Computed values

BEEF-vdW run on Pt4SeS3 (space group Pm-3m, cubic) (remark: doubtful: the cell and its end members may not have kept one structure) finished: enthalpy of mixing ΔH_mix from the Fm-3m end members PtS and PtSe = 25.67 meV per atom